Calculations on tetragonal AlB2P2As (I-4m2, No. 119) with PET-OMat-S (machine-learned potential) yield an enthalpy of formation of -0.2 eV atom⁻¹. Calculations on orthorhombic MgVO3 (Cmcm, No. 63) (-3% uniaxial strain along [001]) with SCAN+rVV10 yield a maximum local spin moment of 1.010 μB. With hybrid DFT (HSE06), we obtain for orthorhombic BeZn4Se3Te2 (Imm2, No. 44) (-1% uniaxial strain along [010]) a theoretical minimum vertical band gap of 2.281 eV. With PET-OMat-S (machine-learned potential), we obtain for tetragonal TiCuZn (P4mm, No. 99) an enthalpy of formation of -0.1 eV atom⁻¹. With DFT (r2SCAN), we obtain for cubic Ca2AuGa (Fm-3m, No. 225) an enthalpy of formation of -0.6 eV atom⁻¹. Calculations on tetragonal Rb2YbCl4 (I4/mmm, No. 139) with DFT (r2SCAN) yield a theoretical minimum vertical band gap of 0.549 eV. Calculations on tetragonal Al3PAs2 (I-4m2, No. 119) (+2% biaxial strain in the (001) plane) with PBEsol on HSE06 bands + SOC yield an orientation-averaged electron mobility at 300 K of 564.5 cm² V⁻¹ s⁻¹, a mean μe in the strained plane at 300 K of 712.5 cm² V⁻¹ s⁻¹, a μe at 300 K (⊥ strained plane) of 268.5 cm² V⁻¹ s⁻¹, a directionally averaged hole mobility at 300 K of 321.2 cm² V⁻¹ s⁻¹, a μh (strain-plane average, 300 K) of 266.9 cm² V⁻¹ s⁻¹ and an out-of-plane hole mobility at 300 K (normal to the strain plane) of 430.0 cm² V⁻¹ s⁻¹. Calculations on tetragonal Zr2Pt2AlSb (I-42d, No. 122) with DFT (PBEsol) (remark: without LO-TO splitting) yield a highest Γ-point phonon frequency of 304 cm⁻¹.